DFT results

When Ru3Ta5 (P4/mmm) is calculated with PBEsol (remark: without LO-TO splitting), the top zone-centre optical mode is 194 cm^-1.
When Ni2CoV2Si4 (I4mm) is calculated with PBEsol (remark: without LO-TO splitting), the top zone-centre optical mode is 385 cm^-1.
We ran rVV10 on ScGeTe3 (P21/m) (remark: without LO-TO splitting) and found that its top zone-centre optical mode is 213 cm^-1.
We ran PBEsol on W4Nb5 (I4/mmm) (remark: without LO-TO splitting) and found that its top zone-centre optical mode is 244 cm^-1.
When IrHf2 (I4/mmm) is calculated with PBEsol (remark: without LO-TO splitting), the top zone-centre optical mode is 178 cm^-1.
We ran PBEsol on GaIr2Ti8 (C2/m) (remark: without LO-TO splitting) and found that its top zone-centre optical mode is 301 cm^-1.
When La3Ba (R-3m) is calculated with PET-OMAD-S (machine-learned potential) (remark: without LO-TO splitting), the top zone-centre optical mode is 56 cm^-1.
We ran PBEsol on AuK5I4 (I4/mmm) (remark: without LO-TO splitting) and found that its top zone-centre optical mode is 128 cm^-1.
When Sn2NiF6 (P-3) is calculated with PBEsol (remark: without LO-TO splitting), the top zone-centre optical mode is 406 cm^-1.
We ran rVV10 on ZrHf2S2Se4 (C2/m) (remark: without LO-TO splitting) and found that its top zone-centre optical mode is 294 cm^-1.
When InBSb2 (P3m1) is calculated with MACE-MPA-0 (machine-learned potential) (remark: without LO-TO splitting), the top zone-centre optical mode is 457 cm^-1.
When BaSrPtGe (R3m) is calculated with PBEsol (remark: without LO-TO splitting), the top zone-centre optical mode is 191 cm^-1.
We ran SevenNet-l3i5 (machine-learned potential) on CoMn4Ti5 (P4/mmm) (remark: without LO-TO splitting) and found that its top zone-centre optical mode is 368 cm^-1.
When Zn5Au6Mg (Immm) is calculated with PBEsol (remark: without LO-TO splitting), the top zone-centre optical mode is 255 cm^-1.
When HfTiCrN3 (P3m1) is calculated with PBEsol (remark: not the ground state; without LO-TO splitting), the top zone-centre optical mode is 595 cm^-1.
When CaAgGe2 (Pnma) is calculated with MACE-MPA-0 (machine-learned potential) (remark: without LO-TO splitting), the top zone-centre optical mode is 216 cm^-1.
When Ni7Ti6 (R-3m) is calculated with PET-OMat-S (machine-learned potential) (remark: without LO-TO splitting), the top zone-centre optical mode is 364 cm^-1.
We ran MACE-MPA-0+D3(BJ) (machine-learned potential) on Mo3W2S6Se4 (Cm) (remark: without LO-TO splitting) and found that its top zone-centre optical mode is 436 cm^-1.
We ran CHGNet 0.3.0 (machine-learned potential) on VTi2O6 (Pnnm) (remark: without LO-TO splitting) and found that its top zone-centre optical mode is 679 cm^-1.
We ran PBEsol on Ti5AlSb2 (I4/mcm) (remark: without LO-TO splitting) and found that its top zone-centre optical mode is 453 cm^-1.
We ran PBEsol on Pt2YCa (P4/mmm) (remark: without LO-TO splitting) and found that its top zone-centre optical mode is 235 cm^-1.
We ran SevenNet-l3i5 (machine-learned potential) on BiSc2O (P4/nmm) (remark: without LO-TO splitting) and found that its top zone-centre optical mode is 408 cm^-1.
We ran SevenNet-l3i5 (machine-learned potential) on Bi3PtBa (Pmn21) (remark: without LO-TO splitting) and found that its top zone-centre optical mode is 121 cm^-1.
We ran PET-OMat-S (machine-learned potential) on MgCu3Ga2 (P63/mmc) (remark: without LO-TO splitting) and found that its top zone-centre optical mode is 243 cm^-1.
We ran PET-MAD-S 1.6 (machine-learned potential) on Bi2Sc2La2P (I4/mmm) (remark: without LO-TO splitting) and found that its top zone-centre optical mode is 471 cm^-1.
We ran PBEsol on Ga4MgSr (P-6m2) (remark: without LO-TO splitting) and found that its top zone-centre optical mode is 207 cm^-1.
When In2Ti (Cmmm) is calculated with PBEsol (remark: without LO-TO splitting), the top zone-centre optical mode is 223 cm^-1.
We ran SevenNet-0 (machine-learned potential) on GaMn2Mo (P4/mmm) (remark: without LO-TO splitting) and found that its top zone-centre optical mode is 258 cm^-1.
When ZnRh3Nb2 (P4/mmm) is calculated with PBEsol (remark: without LO-TO splitting), the top zone-centre optical mode is 233 cm^-1.
We ran MACE-MPA-0 (machine-learned potential) on NbNiSn (F-43m) (remark: without LO-TO splitting) and found that its top zone-centre optical mode is 230 cm^-1.
We ran PET-MAD-S 1.6 (machine-learned potential) on TaNa2RbSe4 (I-42m) (remark: without LO-TO splitting) and found that its top zone-centre optical mode is 274 cm^-1.
We ran PBEsol on Hf4NO (P21/c) (remark: without LO-TO splitting) and found that its top zone-centre optical mode is 541 cm^-1.